Calculated properties

| Crystal | Space group | Case | Functional | Remark | Result |
|---|---|---|---|---|---|
| tetragonal WSi<sub>2</sub> | I4/mmm | Si<sub>i</sub>, non-split, open-site interstitial, lowest E<sub>f</sub> of those found | RPBE + dilute-defect thermodynamics with r2SCAN vibrations | not checked against measurements; may not be converged with the cell's size | log10 of the equilibrium defect concentration per lattice site at 400 °C in the stoichiometric crystal -39.3; lg c<sub>d</sub> at thermal equilibrium, 400 °C, +0.2 at.% Si off stoichiometry, c<sub>d</sub> per lattice site -34.2; lg c<sub>d</sub> at thermal equilibrium, 400 °C, +0.2 at.% W off stoichiometry, c<sub>d</sub> per lattice site -48.6 |
| orthorhombic LuSi | Cmcm | Lu substituting for Si and paired with an Si self-interstitial, energetically most favorable configuration among those sampled | PBEsol + dilute-defect thermodynamics with r2SCAN vibrations | not checked against measurements | log10 of the equilibrium defect concentration per lattice site at 400 °C in the stoichiometric crystal -44.2; lg c<sub>d</sub> at thermal equilibrium, 400 °C, +0.2 at.% Lu off stoichiometry, c<sub>d</sub> per lattice site -30.4; lg c<sub>d</sub> at thermal equilibrium, 400 °C, +0.2 at.% Si off stoichiometry, c<sub>d</sub> per lattice site -51.5 |